Within DFT-PBEsol, Pb₂GeSiO₈ (Cmm2) (remark: without LO-TO splitting) is found to have a top zone-centre optical mode of 755 cm⁻¹. Within DFT (LDA), the Ti-Al compound TiAl₂ (Fm-3m) (lattice fixed to that of PtAl₂) (remark: without LO-TO splitting) is found to have a top zone-centre optical mode of 385 cm⁻¹. ordered Sc₀.₅In₀.₅N (R-3m) was studied in PET-OMAD-S (machine-learned potential) (remark: without LO-TO splitting), where its top zone-centre optical mode equals 570 cm⁻¹. Within MACE-MPA-0 (machine-learned potential), CdFeCs₂Ge₆N₆ (Fm-3m) (remark: without LO-TO splitting) is found to have a top zone-centre optical mode of 960 cm⁻¹. Within DFT-PBE, epsilon-Fe (biaxial ε_∥ = +2.25%, (10-10) plane) (remark: doubtful; without LO-TO splitting) is found to have a top zone-centre optical mode of 281 cm⁻¹. Within CHGNet 0.3.0 (machine-learned potential), SrRu2TiO6 (P4/mmm) (remark: without LO-TO splitting) is found to have a top zone-centre optical mode of 757 cm⁻¹. Within AM05, ruthenium silicide (RuSi₂) (Fm-3m) (remark: without LO-TO splitting) is found to have a top zone-centre optical mode of 280 cm⁻¹. Within MACE-MPA-0 (machine-learned potential), In₂Ba₃O₃Te₃ (Imm2) (remark: without LO-TO splitting) is found to have a top zone-centre optical mode of 548 cm⁻¹.